fluorine-on-oxygen substitutional defect in amorphous indium-gallium-zinc oxide (In:Ga:Zn molar ratio of 2:1:2), where the host O had bonds of 1.90 Å to Ga and 2.04 and 2.11 Å to In, Fermi level at the bottom of the conduction band, with respect to 1/2 F$_2$ and 1/2 O$_2$
functional: DD-PBE0
remark: a learned potential made the glass; not checked against measurements; one site in one model
defect formation energy, q = +1: -1.19 eV

interstitial H near the GeO$_2$/Ge(111) interface, 1.5 Å into the amorphous GeO2 from interface 1, bonded to 1 O at charge +1, bonded to 1 O at charge -1, Fermi level at the VBM of Ge, against H2 molecules
functional: r2SCAN meta-GGA
remark: one site in one model; the H stays a proton, with its electrons on the stack's own atoms; not checked against measurements
formation energy (q = 0): 0.36 eV
formation energy (q = -1): 0.77 eV

atomic O adsorbed on Ir(211) precovered with 9.1 CO per nm², 1.09 nm² cell
functional: r2SCAN+rVV10//rev-vdW-DF2
remark: the same calculation in rev-vdW-DF2 missed its lab check on clean surfaces
formation energy relative to H$_2$O(g) and H$_2$(g): 1.05 eV
change in adsorption energy relative to the clean surface (positive = weaker binding): 1.27 eV

interstitial O near the interface of Al2O3 on cation-terminated In0.5Ga0.5As(001), 9.0 Å into the In0.5Ga0.5As from interface 2, the lower cation-terminated (001) face of In0.5Ga0.5As against Al2O3, bonded to 1 As + 1 Ga at charge 0, bonded to 2 Ga + 2 In at charge -2, Fermi level at the VBM of In0.5Ga0.5As, against O2 molecules
functional: r2SCAN meta-GGA
remark: one site in one model; its depth differs with its charge; not checked against measurements
formation energy (q = -2): 0.37 eV

Al(CH3)2Cp adsorbed on Al/Ru-terminated RuAl(110)
functional: r2SCAN+rVV10//rev-vdW-DF2
remark: the same calculation in rev-vdW-DF2 missed its lab check; an adsorbate's ring lies on the surface, and has nearly left its metal; some starts fell apart, so it may be short-lived; the slab's lower magnetic state isn't used
formation energy (against Al(CH3)2Cp(g)): -3.42 eV
formation energy, ΔE$_{form}$, using solid Al, CH$_4$ gas and H$_2$ gas as references: 4.46 eV

chlorine-on-oxygen substitutional defect in amorphous indium-gallium-zinc oxide (In:Ga:Zn molar ratio of 5:1:6), fourfold O site in the pristine host with Ga at 1.87 Å and Zn at 2.02, 2.10 and 2.14 Å, E$_F$ = E$_C$, ½Cl$_2$ and ½O$_2$ as references
functional: HISS
remark: a learned potential made the glass; not checked against measurements; one site in one model; may include the glass's own relaxation; includes a lasting rearrangement of the glass
defect formation energy, q = +1: 1.11 eV

missing Ga atom near the Al$_2$O$_3$/Ga-terminated GaAs(001) interface, 0.1 Å into the GaAs from interface 1, the upper cation-terminated (001) face of GaAs against Al2O3, at a site bonded to 2 As + 3 O, Fermi level at the VBM of GaAs, against α-Ga
functional: HSE06 hybrid DFT
remark: one site in one model; includes a wider rearrangement of the stack; not converged with the cell's size; a hybrid's energy for a metal is a doubtful reference; not checked against measurements
formation energy (q = 0): 3.06 eV
formation energy (q = -2): 3.95 eV
formation energy (q = -3): 4.51 eV

O vacancy close to the SiO$_2$/Si$_{0.25}$Ge$_{0.75}$(001) interface, with unstrained Si$_{0.25}$Ge$_{0.75}$, 5.4 Å from interface 1 on the amorphous SiO$_2$ side, site bound to 2 Si, Fermi energy at the Si$_{0.25}$Ge$_{0.75}$ valence band edge, chemical potential from molecular O$_2$
functional: HSE06 hybrid DFT
remark: one site in one model; not checked against measurements
formation energy (q = 0): 5.65 eV

Al(CH3CH(CH2)CH3)(dmap) adsorbed on Al-terminated Ni2Al3(10-11), dmap: 1-dimethylamino-2-propoxide
functional: optB88-vdW//rev-vdW-DF2
remark: the same calculation in rev-vdW-DF2 missed its lab check
formation energy with Al(s), CH$_4$(g), H$_2$O(g), NH$_3$(g) and H$_2$(g) as reference species: 3.35 eV

F interstitial in amorphous Ga-Zn-O (Ga:Zn = 2:1), at a site where it rests at charge -1 as a fluoride ion, with F bonded to Zn at 2.05 Å, Zn at 2.09 Å, Zn at 2.29 Å, Zn at 2.33 Å, Fermi level at the conduction band minimum, against ½F2
functional: HSE06 (relaxed in HSE06)
remark: a learned potential made the glass; not checked against measurements; one site in one model; includes a lasting rearrangement of the glass
defect formation energy, q = -1: -3.79 eV

SiH$_2$CH$_3$ adsorbed on Si-terminated Mo$_3$Si(110) with 8.9 × 10¹⁴ atoms/cm² of predeposited Si, slab cell with a surface area of 1.35 nm²
functional: r2SCAN+rVV10//rev-vdW-DF2
remark: the same calculation in rev-vdW-DF2 missed its lab check on clean surfaces
ΔE$_f$ (vs. CH$_4$(g), SiH$_4$(g), H$_2$(g)): -0.73 eV
change in adsorption energy relative to the clean surface (positive = weaker binding): 0.46 eV

Ni(CH2CHCH2)Cp adsorbed on Ni-terminated δ-Ni2Si(100) (axes b < a < c) precovered with 7.6 H per nm², slab cell with a surface area of 1.05 nm²
functional: rev-vdW-DF2
remark: this method missed its lab check on clean surfaces
formation energy referenced to the Ni(allyl)Cp molecule in the gas phase: -1.90 eV